compound, symmetry, case, functional, remark, result
calcium peroxide, I4_1/amd, -, r2SCAN, doubtful, density of states within about 0.2 eV of the Fermi energy 0.053 states/eV per atom
TiNi2Si6, P-3m1, -2% biaxial strain in the (0001) plane, rev-vdW-DF2, -, density of states within about 0.2 eV of the Fermi energy 0.384 states/eV per atom
full-Heusler VFe2Al, -, biaxially strained by -1% in the (001) plane, PET-OMat-S (machine-learned potential), -, strain energy per atom 3.352 meV/atom; mean in-plane stress σ∥ (positive = tensile) -4.671 GPa
Sc5Sb4Se, I4/m, -, r2SCAN, -, calculated density 5.372 g/cc; mean nearest-neighbour distance 2.865 Å; lattice parameter a 9.164 Å; length of lattice vector c 5.820 Å; ⟨d⟩ from the Se site to its 6 NNs 2.859 Å
Mn4GeTe5, R-3m, -, r2SCAN, not the ground state, magnetic moment 2.00 μ_B/atom
Pd4AuNiSn4, Pm, -, r²SCAN+rVV10, doubtful, density of states within about 0.2 eV of the Fermi energy 0.411 states/eV per atom
Mn4SnSe8, R-3m, ferromagnetic, r2SCAN, -, lattice parameter a 7.356 Å; length of lattice vector c 20.02 Å; calculated density 5.153 g/cc; mean nearest-neighbour distance 2.564 Å
U2NiZnSn2, P-6m2, biaxially strained by +3% in the (0001) plane, PBEsol+SOC, -, density of states within about 0.2 eV of the Fermi energy 1.510 states/eV per atom; highest spin moment of any atom 2.212 Bohr magnetons; largest single-atom μ_orb (magnitude) 1.042 Bohr magnetons